Computed values

Within r2SCAN-L, a neutral Pd interstitial in PtPdTeSe3 [Pc] (24-atom cell) is found to have a density of states within about 0.4 eV of the Fermi level of 0.375 states/eV per atom.

A Bi substitutional on As in Zr3Ti3SiAs2 [P31m] (1/6 substitution) was studied in r2SCAN+D3(BJ), where its density of states within about 0.4 eV of the Fermi level equals 0.528 states/eV per atom.

TiNbAl2 [P4/mmm] was studied in HSE, where its density of states within about 0.4 eV of the Fermi level equals 0.438 states/eV per atom.

HfCo6Zn5 [Cmmm] was studied in GGA-PBEsol, where its density of states within about 0.4 eV of the Fermi level equals 1.197 states/eV per atom, its shear modulus (Hill average) equals 79.23 GPa, its Young's modulus (Hill average) equals 208.2 GPa, its Poisson's ratio (Hill average) equals 0.314, its longitudinal speed of sound in a polycrystal equals 5.393 km/s and its transverse speed of sound in a polycrystal equals 2.810 km/s.